Simulation summary

[mBEEF] CsFI(110) surface (I4/mmm), 9.3 Å thick layer (remark: doubtful: it includes the strain energy of another functional's geometry): surface energy = 0.08 J/m²
[DFT (PBEsol)] Ta4FeCo (I422), (100) surface, 12.1 Å film: surface energy = 3.20 J/m²
[DFT (r2SCAN)] Ni8ZnSi2 (nickel zinc silicide) (Immm), (010) slab, 9.3 Å thick layer: surface energy = 2.34 J/m²
[vdW-DF-cx] Co2ZnSi (cobalt zinc silicide) (Fm-3m), (110) slab, 5.9 Å thick layer: surface energy = 2.30 J/m²
[vdW-DF2] Ba-Pd-In compound BaPdIn (C2/m), (001) slab, 22.8 Å thick layer (remark: doubtful: it includes the strain energy of another functional's geometry): surface energy = 0.40 J/m²
[PBEsol+SOC] L12 FeNi3(311) surface, 4.2 Å thick layer: surface energy = 2.74 J/m²
[DFT (r2SCAN)] Zr-Pd-In compound ZrPdIn2 (P4/mmm), (110) slab, 6.8 Å thick layer: surface energy = 1.21 J/m²
[r2SCAN+SOC] Mo-Rh-Pt compound MoRh4Pt4 (I4/mmm), (100) slab, 16.3 Å thick layer (remark: doubtful: it includes the strain energy of another functional's geometry): surface energy = 2.51 J/m²
[optPBE-vdW] TlI3 (Pnma), (001) surface, 14.4 Å film (remark: doubtful: it includes the strain energy of another functional's geometry): surface energy = 0.18 J/m²
[HISS] Y3CTe (Cmcm), (100) surface, 7.6 Å film (remark: doubtful: it includes the strain energy of another functional's geometry): surface energy = 1.21 J/m²
[DFT (r2SCAN)] MnRhP (manganese rhodium phosphide) (Pnma), (010) slab, 5.4 Å thick layer (remark: doubtful): surface energy = 1.68 J/m²
[r2SCAN+rVV10+SOC] FrSnAs (P63mc), (10-10) surface, 7.3 Å film (remark: doubtful: it includes the strain energy of another functional's geometry): surface energy = 0.52 J/m²
[hybrid DFT (HSE06)] Ag2PdO2 (silver palladium oxide) (C2/m), (110) slab, 11.3 Å thick layer: surface energy = 1.25 J/m²
[hybrid DFT (HSE06)] Y2NiF8 (yttrium nickel fluoride) (C2/m), (110) slab, 5.5 Å thick layer: surface energy = 1.02 J/m²
[hybrid DFT (HSE06)] ClNaO3(110) surface (P213), 9.3 Å thick layer: surface energy = 0.24 J/m²
[DFT (PBEsol)] BaRuV2O8 (P-3m1), (10-10) surface, 4.8 Å film: surface energy = 1.36 J/m²
[DFT (r2SCAN)] HfZr2TiN4 (P3m1), (11-20) surface, 7.7 Å film: surface energy = 2.55 J/m²
[hybrid DFT (HSE06)] TiVGe (titanium vanadium germanide) (P4/nmm), (101) slab, 9.5 Å thick layer (remark: doubtful: it includes the strain energy of another functional's geometry): surface energy = 2.91 J/m²
[DFT-LDA] Y-Co-Sn compound YCoSn (Pnma), (100) slab, 3.6 Å thick layer (remark: doubtful: it includes the strain energy of another functional's geometry): surface energy = 1.40 J/m²
[DFT (PBEsol)] Zr-Pt-Ga compound Zr2PtGa2 (P4/mbm), (100) slab, 13.0 Å thick layer: surface energy = 2.07 J/m²
[HISS] Ti3MoN2 (titanium molybdenum nitride) (C2/m), (100) slab, 12.7 Å thick layer (remark: doubtful: it includes the strain energy of another functional's geometry): surface energy = 1.85 J/m²
[HISS] MoBiF6 (molybdenum bismuth fluoride) (R-3), (10-10) slab, 4.9 Å thick layer (remark: doubtful: it includes the strain energy of another functional's geometry): surface energy = 0.28 J/m²
[rMS-RPBEl] Mn-Ni-Sn compound MnNiSn (P63/mmc), (11-20) slab, 8.6 Å thick layer (remark: doubtful: it includes the strain energy of another functional's geometry): surface energy = 1.15 J/m²
[r2SCAN+rVV10] Ta-Cr-Ru compound Ta6CrRu (I4/mmm), (100) slab, 11.2 Å thick layer: surface energy = 3.20 J/m²
[hybrid DFT (HSE06)] YCu3P2 (C2/m), (001) surface, 12.7 Å film (remark: doubtful: it includes the strain energy of another functional's geometry): surface energy = 0.94 J/m²
[MACE-MPA-0 (machine-learned potential)] BaCoNiP2 (barium cobalt nickel phosphide) (I-4m2), (100) slab, 5.7 Å thick layer: surface energy = 1.02 J/m²
[DFT-LDA] Mg-La-Co compound MgLa2Co2 (Immm), (010) slab, 11.4 Å thick layer (remark: doubtful: it includes the strain energy of another functional's geometry): surface energy = 0.97 J/m²
[DFT (r2SCAN)] ScWO4 (Cmmm), (010) surface, 3.5 Å film: surface energy = 1.03 J/m²
[DFT (r2SCAN)] Ca-Y-Pd compound CaY2Pd (P4/mmm), (110) slab, 5.0 Å thick layer: surface energy = 0.78 J/m²
[hybrid DFT (HSE06)] Mg-Ti-Au compound Mg2TiAu3 (P4/mmm), (110) slab, 6.7 Å thick layer (remark: doubtful: it includes the strain energy of another functional's geometry): surface energy = 1.05 J/m²
[DFT (r2SCAN)] BeCN2(110) surface (I-42d), 13.6 Å thick layer: surface energy = 0.32 J/m²
[MS1] Y2ScIn3Se6 (yttrium scandium indium selenide) (C2/m), (010) slab, 6.0 Å thick layer (remark: doubtful: it includes the strain energy of another functional's geometry): surface energy = 0.67 J/m²